Computed values

Au4 Cu1 Pd3 (No. 12), (010) surface, film 6.0 angstroms in thickness
functional: GGA-PBEsol
remark: doubtful
density of states within about 0.2 eV of the Fermi energy: 0.782 states/eV per atom

Al3 Cu1 Pt1 (No. 156), (11-20) surface, film 8.4 angstroms in thickness
functional: AM05
remark: doubtful: it includes the strain energy of another functional's geometry
surface energy σ: 1.50 J/m2

Nb3In (P4/mmm), (110) surface, 12.0 Å film
functional: OFR2
density of states within about 0.2 eV of the Fermi energy: 0.878 states/eV per atom

Mo1 Ni5 (No. 65), (100) surface, film 7.1 angstroms in thickness
functional: r²SCAN
mean nearest-neighbor separation: 2.410 Å
film thickness (nucleus to nucleus): 5.407 Å
minimum interatomic distance: 2.390 Å

Ag1 Ca1 Cu4 (No. 216), neutral Cu-on-Ag antisite defect, 24-atom cell, μi = μi(pure element)
functional: GGA-PBEsol
energy of formation: 0.54 eV

Ge1 In1 N2 Ti4 (No. 187)
functional: PET-OMAD-S (machine-learned potential)
shear modulus (VRH average): 88.60 GPa
isotropic Young's modulus in the Voigt–Reuss–Hill (VRH) scheme: 221.7 GPa
stiffness matrix element C11: 249.0 GPa
stiffness matrix element C12: 81.06 GPa
stiffness matrix element C13: 104.6 GPa
stiffness matrix element C33: 261.4 GPa

Co2 N2 Sr1 (No. 140), (100) surface, film 12.0 angstroms in thickness
functional: HISS+SOC
computed minimum vertical band gap: 0.810 eV

vacancy-ordered double perovskite Cs2TeBr6 (Fm-3m), neutral Te vacancy, 36-atom cell, from the pure elements
functional: GGA-PBEsol
energy of formation: 3.53 eV

Al1 In1 N2 (No. 31), neutral vacancy on the N sublattice (site 2 of 4), 32 atoms per supercell
functional: GGA-PBEsol
remark: doubtful
computed widest DOS gap near the Fermi level EF: 1.151 eV
measured: Al0.5In0.5N (alloy, wurtzite, P63mc): optical gap = 2.56 eV (film, sputtered on sapphire, degenerate n-type 10^20-10^21 cm-3, Burstein-Moss shifted)

Pt1 V7 (No. 229), Cu incorporated on the Pt sublattice, 1/4 substitution
functional: r²SCAN
lattice parameter a: 5.964 Å
mean distance between the dopant and its 8 nearest neighbours: 2.540 Å
relative change in volume per atom: -0.611 %

Co1 S3 V1 (No. 11), (100) surface, film 11.6 angstroms in thickness
functional: r²SCAN+rVV10
WF: 5.83 eV

MnAl5 (P-62m), neutral Al vacancy (next to 10 Al and 2 Mn), 36-atom cell, Mn-rich
functional: r²SCAN
remark: doubtful: the cells may be in different spin or electronic states, so their differences needn't come from the stated change
energy of formation: 0.02 eV

Ba1 O4 Sr3 (No. 38)
functional: r²SCAN
remark: doubtful: two programs disagree under PBEsol
atomic volume: 23.8 Å³ per atom

wurtzite BeO (No. 186), P incorporated on the O sublattice, doped with 6.25% phosphorus
functional: r²SCAN-L
net spin magnetisation per cell: 1 Bohr magnetons
largest on-site spin moment: 0.347 Bohr magnetons

Ca2MgS3 (Immm)
functional: r²SCAN
formation enthalpy: -2.18 eV atom⁻¹

Mg2 O4 Zr1 (No. 227), neutral vacancy on the O sublattice, 28-atom cell, μi = μi(pure element)
functional: r²SCAN
energy of formation: 6.98 eV

S (No. 154)
functional: LDA
remark: doubtful: it relaxed to a cell whose proportions differ from the given one's by over 8%
K0: 26 GPa
measured: S (orthorhombic, Fddd): bulk modulus = 7.7 GPa

Ge2 Pt1 Rh1 (No. 31), (010) surface, film 11.1 angstroms in thickness
functional: r²SCAN
computed energy band gap: 0.00 eV

Rb2CrF6 (Fm-3m)
functional: GGA-PBEsol
density of states within about 0.4 eV of the Fermi energy: 0.465 states/eV per atom
spin polarisation of the electronic states near the Fermi level: 100 %
largest on-site spin moment: 1.681 Bohr magnetons

La8SiBi5 (I-4), neutral La vacancy (8-fold site), 28-atom cell, from the pure elements
functional: MACE-MPA-0 (machine-learned potential)
energy of formation: 1.73 eV

Fe1 Pd7 (No. 225), neutral vacancy on the Pd sublattice (next to 12 Pd), 32-atom simulation cell, Fe-rich chemical potentials
functional: GGA-PBEsol
energy of formation: 1.56 eV

B2 Ni5 Zr1 (No. 71), (010) surface, film 15.2 angstroms in thickness
functional: HISS
computed energy band gap: 0.00 eV

Cd3 Mg2 Se3 Te2 (No. 160), (11-20) surface, film 8.8 angstroms in thickness
functional: HISS
remark: doubtful: it includes the strain energy of another functional's geometry
surface energy σ: 0.33 J/m2

MgAl2O4 (Cmcm), Ag substituting for Al, 1 in 12
functional: HSE
computed widest DOS gap near the Fermi level EF: 4.231 eV
computed highest occupied to lowest unoccupied eigenvalue gap: 1.546 eV